Simulation summary

Task: estimate the harmonic transition-state theory on rev-vdW-DF2 result for the reaction N2H4* → 2 NH2* on Ru(10-15) precovered with 1.8 PhEt per nm² (1.69 nm² cell, PhEt: ethylbenzene) (remark: this method missed its lab check on clean surfaces' barriers).
Answer: log10 of the forward rate constant in s⁻¹ (200 °C) 10.4, log10 of the forward rate constant in s⁻¹ (300 °C) 10.9, log10 of the forward rate constant in s⁻¹ (400 °C) 11.3 and log10 of the backward rate constant in s⁻¹ (300 °C, per site at unit coverages) -12.8